formula & space group & case & theory & remark & result \\
\hline
CsPb2F5 & I4/mmm & neutral F vacancy (2-fold site), 32-atom cell, from the pure elements & BLYP & doubtful: it includes the strain energy of another functional's geometry & defect formation energy 5.12 eV \\
RhPt₅ & Cmmm & (100) face, 5.8 Å thick film & r2SCAN & doubtful & density of states within about 0.2 eV of the Fermi level 1.754 states/eV per atom \\
Cs₂SrGe₂Se₄ & C2/m & - & r2SCAN & - & hole mass (harmonic mean over directions) 0.576 m_e \\
CsBaIrH6 & F-43m & neutral Ba interstitial, 72-atom cell & r2SCAN & doubtful: the moment doesn't fit the electron count, so bands are partly filled on this k-mesh & net spin moment of the cell 1.054 μB; largest spin moment on one atom 0.045 μB \\
Zr₃C₂O & C2/m & - & PBEsol & - & bulk modulus 226 GPa \\
VTa₂NbC₄ & R3̄m & - & PBEsol & - & volume 10.4 Å³ per atom \\
Zr₃S₅Se & P1 & iodine dopant on a selenium site (ISe), substituted fraction x = 1/4 & r²SCAN+D3(BJ) & - & lattice constant a 3.691 Å; lattice constant b 6.009 Å; lattice constant c 9.754 Å; mean distance from the doped site to its 3 nearest neighbours 2.990 Å; change in volume per atom 1.423 % \\
TiPtGa & P6₃/mmc & (112̄0) face, 8.7 Å thick film & r²SCAN+rVV10 & doubtful: it includes the strain energy of another functional's geometry & surface energy 2.20 J/m² \\
MgSc₃Ru₂ & P4/mmm & (110) face, 6.8 Å thick film & optPBE-vdW & - & density of states within about 0.2 eV of the Fermi level 0.958 states/eV per atom \\
Pd₂NiGe₄ & R3̄m & - & PET-OMat-S (machine-learned potential) & without LO-TO splitting & top optical phonon 256 cm⁻¹ \\
Ga4TeSeS2 & Cm & - & HSE06+D3(BJ) & - & median energy of the optical transitions 5.636 eV \\
YPtSi & Pnma & zirconium dopant on an yttrium site (ZrY), substituted fraction x = 1/8 & PET-MAD-S 1.6 (machine-learned potential) & - & substitution energy 0.42 eV \\